DFT results

We ran r²SCAN+rVV10 on BuSH adsorbed on bare Cu(111) (intact molecule, surface coverage 1.14 nm^-2) (remark: this method missed its lab check) and found that its adsorption energy (negative if bound) is -1.14 eV.
When SiH2(NEt2)2 adsorbed on α-quartz SiO2(0001) with 9.7 geminal silanols per nm² (intact molecule, surface coverage 0.70 nm^-2) is calculated with HSE06-D3//r²SCAN+rVV10 (remark: the same calculation in r2SCAN+rVV10 missed its lab check), the adsorption energy (negative if bound) is -0.80 eV.
When CF3COOH adsorbed on TiN(111), with a full layer of O in the places of the next N, and H on one O in three (coverage 1.08 per nm², intact) is calculated with vdW-DF2 (remark: not checked against measurements; an idealized termination), the adsorption energy (negative if bound) is -0.87 eV.
When dimethylaluminum chloride on clean TiC(100) (intact molecule, surface coverage 0.82 nm^-2) is calculated with r²SCAN+rVV10 (remark: this method missed its lab check; counts from the monomer, though the vapour can be largely dimers), the adsorption energy (negative if bound) is -2.09 eV.
When adsorbed CF2 on unpassivated Si(100) with a p(2×2) buckled-dimer reconstruction (intact molecule, surface coverage 0.85 nm^-2) is calculated with RPA+rSE@PBEsol//r²SCAN+rVV10 (remark: not checked against measurements), the adsorption energy (negative if bound) is -2.21 eV.
When MeOH adsorbed on a free sheet of graphene (coverage 0.77 per nm², intact) is calculated with r²SCAN+rVV10, the adsorption energy (negative if bound) is -0.22 eV.
We ran HSE06-D3//r²SCAN+rVV10 on atomic O adsorbed on bare amorphous Al2O3 (coverage 0.90 per nm²) (remark: not checked against measurements; one small patch, and a learned potential made the glass) and found that its adsorption energy (negative if bound) is -2.10 eV and its adsorption energy (against half a free O2 molecule) is 0.61 eV.
We ran rev-vdW-DF2//r²SCAN+rVV10 on TaF5 adsorbed on single-layer MoS2 without a substrate (intact molecule, surface coverage 0.72 nm^-2) (remark: not checked against measurements; counts from the monomer, though the vapour can be largely dimers) and found that its adsorption energy (negative if bound) is -0.40 eV.
We ran RPBE-D3//r²SCAN+rVV10 on the BF3/monoclinic HfO2(-111) adsorption system, bare surface (intact molecule, surface coverage 0.76 nm^-2) (remark: not checked against measurements) and found that its adsorption energy (negative if bound) is -1.76 eV.
We ran RPBE//rev-vdW-DF2 on SiF2I2 adsorbed on Ni/Si-terminated NiSi(111) (remark: the same calculation in rev-vdW-DF2 missed its lab check) and found that its adsorption energy (negative if bound) is 0.24 eV and its formation energy (against HF(g), SiH4(g), HI(g) and H2(g)) is -3.13 eV.
We ran rev-vdW-DF2 on HCl adsorbed on Mo(110) already carrying 5.3 C adatoms per square nanometre (simulation cell of 1.12 nm² in the surface plane) (remark: this method missed its lab check on clean surfaces; an adsorbed state may be short-lived; the layer has a lower arrangement that the search missed) and found that its adsorption energy (negative if bound) is -0.38 eV and its change in adsorption energy from the clean surface (positive if weaker) is -0.02 eV.
We ran r²SCAN+rVV10//rev-vdW-DF2 on Si-terminated IrSi(011) slab (axes b < a < c) carrying adsorbed SiCl3F (remark: the same calculation in rev-vdW-DF2 missed its lab check) and found that its adsorption energy (negative if bound) is -0.51 eV and its formation energy (against HF(g), SiH4(g), HCl(g) and H2(g)) is -4.37 eV.
When pyridine adsorbed on bare Ge(100), with buckled dimers (p(2×2)) (intact molecule, surface coverage 0.78 nm^-2) is calculated with rev-vdW-DF2//r²SCAN+rVV10 (remark: the same calculation in r2SCAN+rVV10 missed its lab check), the adsorption energy (negative if bound) is -1.30 eV.
When N2H4 over Ir(111) partly covered by a (2×2) O adlayer of one-quarter monolayer in fcc threefold hollows (intact molecule, surface coverage 0.98 nm^-2) is calculated with vdW-DF2 (remark: not checked against measurements), the adsorption energy (negative if bound) is -1.36 eV.
When BHCl2 adsorbed on Ni(111) is calculated with rev-vdW-DF2 (remark: this method missed its lab check), the adsorption energy (negative if bound) is -1.52 eV and the formation energy (against HCl(g), BH3(g) and H2(g)) is -3.30 eV.
We ran rev-vdW-DF2 on Sn(NMe2)4 adsorbed on Ru(0001), with a quarter layer of O in hcp hollows (2×2) (intact molecule, surface coverage 0.99 nm^-2) (remark: not checked against measurements; at best metastable, as a reacted form is lower in r2SCAN+rVV10; a bond of the surface opens) and found that its adsorption energy (negative if bound) is -2.79 eV.
When HfCl4 adsorbed on hydroxylated wurtzite ZnO(10-10), with 3.0 terminal OH, 3.0 bridging OH and 3.0 H2O per nm² (coverage 0.75 per nm², intact) is calculated with RPA+rSE@PBEsol//r²SCAN+rVV10 (remark: not checked against measurements; a bond of the surface opens), the adsorption energy (negative if bound) is -2.38 eV.
When SiMe3Cl adsorbed on a free monolayer of h-BN (intact molecule, surface coverage 0.74 nm^-2) is calculated with HSE06-D3//r²SCAN+rVV10 (remark: not checked against measurements), the adsorption energy (negative if bound) is -0.41 eV.
When CO2 adsorbed on β-Si3N4(0001) with 6.0 F and 6.0 NH per nm² (coverage 0.67 per nm², intact) is calculated with RPBE-D3//r²SCAN+rVV10 (remark: not checked against measurements), the adsorption energy (negative if bound) is -0.21 eV.